[r²SCAN] MgGeF6 (magnesium hexafluorogermanate) (R-3, no. 148): calculated dE_g^dir/d ln V = -3.21 eV, hydrostatic bulk modulus = 25.5 GPa